Simulation summary

The (110) surface of Ag3Cu7 (Pmmm) (4.0 Å film) was studied in PBEsol (remark: doubtful), where its density of states within about 0.2 eV of the Fermi energy equals 0.276 states/eV per atom. A two-dimensional structure of BiGe2Sb3Te8 (Pm) (1-layer) was studied in optB88-vdW (remark: doubtful: it includes the strain energy of another functional's geometry), where its enthalpy of formation equals -0.07 eV/atom. Within r2SCAN+D3(BJ), Cl4HgTi2 (C2/m) is found to have an enthalpy of formation of -1.51 eV/atom. Within HSE06, AuRhSn2 (10-10) (P-3m1) (10.8 Å thick) is found to have a work function φ of 4.36 eV. A Pt-on-Sn substitution in hexagonal SnTi3 (dopant: Pt, 8.33%) was studied in PBEsol (remark: doubtful: the average over energy may be far from the value at the Fermi level itself, and can even change the other way), where its density of states within about 0.4 eV of the Fermi energy equals 1.208 states/eV per atom. Within r²SCAN, NaO4PrTi (100) (P4/nmm) (3.7 Å thick) is found to have a largest local spin magnetic moment μ_spin of 1.873 μB. CCrHfN (P3m1) was studied in r2SCAN+rVV10, where its density of states within about 0.4 eV of the Fermi energy equals 0.219 states/eV per atom, its spin polarisation in the vicinity of the Fermi level equals 51.40 % and its largest local spin magnetic moment μ_spin equals 2.571 μB. Within HSE06, Fe2NiPt3 (110) (P4/mmm) (7.6 Å thick) is found to have a density of states within about 0.2 eV of the Fermi energy of 0.373 states/eV per atom, a spin polarisation in the vicinity of the Fermi level of -32.62 % and a largest local spin magnetic moment μ_spin of 3.604 μB. Within SevenNet-l3i5 (machine-learned potential), V5CrPd2 (P-4m2) is found to have an average volume per atom of 13.8 Å³ per atom. Within SG4, a two-dimensional structure of CoPtSe4 (C2/m) (1-layer) is found to have a work function φ of 5.25 eV. Within SG4, the (001) surface of Ca2Ir2GaAl (C2/c) (4.2 Å film) is found to have a work function φ of 2.90 eV. Within PBEsol, La4PdZn (101) (P4/mcc) (7.0 Å thick) is found to have a computed VBM–CBM gap of 0.00 eV.